Simulation summary

CrW3 (Fm-3m) / DFT-LDA (remark: doubtful: it includes the strain energy of another functional's geometry) / mixing enthalpy (reference states: Cr and W, both in space group Im-3m): 65.22 meV per atom